Simulation summary

With r²SCAN, we obtain for CaCu2H5 (space group Cmmm) a computed energy band gap of 0.00 eV.
Calculations on ScNb3S5 (space group P3m1, no. 156) with r²SCAN yield a computed energy band gap of 0.00 eV.
With r²SCAN, we obtain for NaHgF3 (space group P42/mmc, no. 131) a magnetic moment per atom of 0.00 Bohr magnetons per atom.
Calculations on Sr2H3I (space group P-3m1, no. 164) with r2SCAN+rVV10 yield an ε(0) of 10.5.
Calculations on In3AsTe3 (space group Pm, no. 6) with HSE yield a magnetic moment per atom of 0.00 Bohr magnetons per atom.
With GGA-PBEsol, we obtain for V2ReAl2Si4 (space group C222, no. 21) a mean atomic volume of 13.1 Å3/atom.
Calculations on ZrCo3B2 (space group P6/mmm) with GGA-PBEsol yield an E_form of -0.64 eV atom⁻¹.
With r²SCAN, we obtain for Sr4SnW2O12 (space group R-3, no. 148) an ε(0) of 23.6.
With PBE, from the Fermi surface, we obtain for Y5Ge3 (space group P63/mcm, no. 193) an average plasma frequency of 1.63 eV.
With r²SCAN, we obtain for Li3Cu2P2 (space group P3m1, no. 156) a width of the photon-energy range with indefinite permittivity of 1.28 eV, a chroma of 8, a CIE 1976 lightness (L*) of 55, a CIELAB a* of 6, a color coordinate b* of -5 and a minimum plasma energy over polarizations of 0.22 eV.
Calculations on ScMgRhPt (space group P4/nmm, no. 129) with r²SCAN yield an electrical resistivity at 300 K of 8.1 μΩ-cm.
Calculations on rock-salt CaTe (space group Fm-3m) with r2SCAN+rVV10 yield a computed smallest direct gap of 3.01 eV.